Calculated properties

methylated silica glass (SiCOH) with three Si atoms per methyl group (simulation cell Si30C10O55H30), reaction Si-CH3 + HBr → Si-Br + CH4 of one molecule with one Si-CH3 bond, at one 1.84 Å bond picked for a low transition state, with the attacked Si bonded to 3 O and 1 C, and the leaving C to 3 H and 1 Si at angles of 111°, 111° and 111° to the bond / transition-state theory on r²SCAN+rVV10 (remark: not checked against measurements; the glass is a bond-switching model; no tunnelling or back reaction) / log10 of the frequency factor in s⁻¹ at 900 °C, zero-point term included: 12.6
InGaZnO4 (space group R3m) doped with 1.4×10²¹ cm⁻³ As on 11.1% of the In sites, crystal with Ga and Zn in separate layers, periodic array of neutral dopants, at the undoped r2SCAN lattice, site symmetry m, no spin-orbit coupling / TASK on r²SCAN geometries (remark: not checked against measurements; another form is close in energy, and other methods may prefer it; the conduction band edge is ill-defined) / ΔEC on doping, lowest sublevel of the split edge: -1.940 eV / spectral weight of the lowest level formed by splitting of the conduction band edge Ec: 17 % / shift of the second-lowest split CBM level upon doping: 0.325 eV / spectral weight carried by the second-lowest level arising from the conduction-band-edge splitting: 80 %
ZrO2:(Y,Cl) in the polar Pca2₁ phase, 3.12% cation-site Y and 1.56% anion-site Cl, stress-free, one quasi-random Zr31YO63Cl cell, lowest unconstrained path found for polarization reversal in 32 formula units / DFT (PBEsol) (remark: not checked against measurements) / polarization switching barrier: 38.8 meV per formula unit
reaction Co(tmeda)(CH3)Cl* → Co(tmeda)Cl* + CH3* on Co(0001), tmeda: tetramethylethylenediamine / harmonic transition-state theory on RPBE//rev-vdW-DF2 (remark: only an estimate, as no saddle converged) / log10 k_fwd (s⁻¹) at 200 °C: 3.2 / log10 k_fwd (s⁻¹) at 300 °C: 4.8 / log10 k_fwd (s⁻¹) at 400 °C: 5.9
the aqueous cleavage of the Si-H bond of Si(OH)3-H by water (helped by NH3), 3 further explicit waters, etchant at 1 mol/L, associative path / PBE0-D3(BJ)/SMD//B3LYP-D4 (remark: this method missed its lab check) / ΔG‡ at 25 °C (maximum rise in G from the reactants or any prior minimum): 69.7 kJ mol⁻¹ / common logarithm of the transition-state theory (TST) rate per bond per second in 1 molar etchant at 25 °C: 0.6
H3PO4-assisted hydrolysis of the Si–O bond in Si(OH)2F-OH in water, 3 further explicit waters, etchant at 1 mol/L, associative path / ωB97M-V/SMD//B3LYP-D4 (remark: this method missed its lab check) / free energy of the Si–O bond-breaking transition state TS4 relative to the isolated reactants at 25 °C: 56.0 kJ mol⁻¹ / relative Gibbs energy of the post-reaction complex (25 °C, separated reactants as zero): 16.1 kJ mol⁻¹
gaseous TiCl3(hfac), name: trichloro(hexafluoroacetylacetonato)titanium / G0W0@ωB97X-D3(BJ)//ωB97X-D3(BJ) (remark: not checked against measurements) / ionisation energy of occupied level 25, counted from the highest, degenerate levels grouped: 24.6 eV / ionisation energy of occupied level 26, counted from the highest, degenerate levels grouped: 24.9 eV / ionisation energy of occupied level 27, counted from the highest, degenerate levels grouped: 25.4 eV / ionisation energy of occupied level 28, counted from the highest, degenerate levels grouped: 26.6 eV / ionisation energy of occupied level 29, counted from the highest, degenerate levels grouped: 33.8 eV / ionisation energy of occupied level 30, counted from the highest, degenerate levels grouped: 38.9 eV
amorphous 3:1:1 indium-gallium-zinc oxide, O atom (bonded to 3 In and 1 Zn at 1.97 to 2.21 Å), defect-free, quenched sample 7 / LAK on r²SCAN geometries (remark: such values missed their lab check; a learned potential made the glass) / C_Q (e²qQ/h) of ¹⁷O: 2.51 MHz
trimolybdenum silicide (Pm-3n, #223), Cl trapped at a vacancy of Mo, Cl next to 6 Mo and 3 Si / r2SCAN meta-GGA (remark: rough, from a coarse k-mesh) / relaxation volume: 3.2 Å3
clean GaSb (110), reaction SiH4(g) → SiH3* + H* (dissociative adsorption; SiH3 goes to the Ga atom and H to the Sb atom) at two bonded surface atoms (bare Ga and bare Sb), 1.58 nm² cell / transition-state theory on ωB97M-V//r²SCAN+rVV10 (remark: r2SCAN+rVV10 missed its lab check on barriers) / log10 of the reaction rate per free site in s⁻¹ from the gas at 1 Torr and 400 °C: -4.7 / log10 of the reaction rate per free site in s⁻¹ from the gas at 1 Torr and 550 °C: -3.1 / log10 of the reaction rate per free site in s⁻¹ from the gas at 1 Torr and 700 °C: -2.0 / log k (base 10, s⁻¹) referenced to the adsorbed state, T = 400 °C: 1.8 / log k (base 10, s⁻¹) referenced to the adsorbed state, T = 550 °C: 3.7 / log k (base 10, s⁻¹) referenced to the adsorbed state, T = 700 °C: 5.0
amorphous 1:2:1 indium-gallium-zinc oxide, O atom (neighbours Ga at 1.89 Å (which has 5 O), Zn at 2.04 Å (4 O), In at 2.19 Å (6 O), In at 2.32 Å (7 O)), defect-free, quenched sample 7, 1 eV broadening, energy scale calibrated to ZnO's measured peak / r²SCAN with a full core hole (remark: not checked against measurements; a learned potential made the glass) / O K-edge XAS peak cross-section (1st of 4 peaks): 1.07 Mb / peak absorption cross section at the oxygen K edge (2nd peak out of 4): 0.81 Mb / O K-edge XANES intensity at the top of peak 3 of 4 (as a cross section): 0.47 Mb / cross section at the 4th of 4 maxima in the O K-edge XANES: 0.39 Mb
reaction Rh(C2H4)2(acac)* → Rh(C2H4)2* + acac* on Rh(111) precovered with 5.1 C2H5 per nm², 1.57 nm² cell, acac: acetylacetonate / r²SCAN+rVV10//rev-vdW-DF2 (remark: the same calculation in rev-vdW-DF2 missed its lab check on clean surfaces' barriers; DFT didn't follow the whole path; the slab's lower magnetic state isn't used; it binds differently on the clean surface) / change in transition-state energy from the clean surface, with both energies relative to the gas: 4.32 eV